DFT-PBEsol gives α-lithium aluminate (#166) a calculated Eg^dir of 6.491 eV.